[harmonic transition-state theory on optB88-vdW//rev-vdW-DF2] elementary step Rh(CH2CHCH2)(CO)2* + O* → Rh(CH2CHCH)(CO)2* + OH* on Rh(111) (remark: the same calculation in rev-vdW-DF2 missed its lab check on barriers): log10 of the site-normalized forward rate constant in s⁻¹ at unit coverages, 200 °C = -2.3, log10 of the site-normalized forward rate constant in s⁻¹ at unit coverages, 300 °C = 0.3, log10 of the site-normalized forward rate constant in s⁻¹ at unit coverages, 400 °C = 2.1, common logarithm of the rate constant of the back reaction in s⁻¹ per site, at 300 °C and unit coverages = 2.1
[HISS] self-trapped holes (a peroxide at charge +2) in amorphous In-Zn oxide (In:Zn = 2:1), on atoms within a few Å of an O site at the top of the valence band, originally bonded to Zn at 1.89 Å, Zn at 1.90 Å, Zn at 1.94 Å, Zn at 2.02 Å, Fermi level at the conduction band minimum, against the perfect film (remark: a learned potential made the glass; not checked against measurements, and a related check on crystals missed; a single hole may be bound too weakly; one site in one model; includes a lasting rearrangement of the glass; a lower form of another sort isn't counted): E_f (q = +1) = 2.18 eV
[r2SCAN meta-GGA] amorphous InGaZnO4, Ga atom (bonded to 5 O at 1.87 to 2.04 Å), defect-free, quenched sample 6 (remark: such values missed their lab check; a learned potential made the glass): ⁷¹Ga quadrupole coupling constant (C_Q) = -7.1 MHz, EFG asymmetry parameter η = 0.66
[HISS] oxygen vacancy near the a-Al2O3/a-In3GaZn2O8 interface, d = 5.2 Å from interface 1 into a-Al2O3, local coordination 4 × Al (remark: one site in one model; a nearby site is lower; a lower state of another sort isn't counted; a lower structure may be missing; the same calculation in HSE06 missed its lab check): effective U for charge state +1 = -0.77 eV